First-principles data

## H2_ads → 2 H_ads on Ir(111) (CO precoverage = 7.8 nm⁻²), 1.03 nm² cell
harmonic transition-state theory on RPBE//rev-vdW-DF2 results
remark: DFT didn't follow the whole path
log10 of the forward rate constant in s⁻¹ (200 °C): 6.3
log10 of the forward rate constant in s⁻¹ (300 °C): 7.2
log10 of the forward rate constant in s⁻¹ (400 °C): 7.7
log10 of the backward rate constant in s⁻¹ (300 °C, per site at unit coverages): 7.2
log10 of the reaction probability per collision from the gas (300 °C, if the layer doesn't block it): -5.4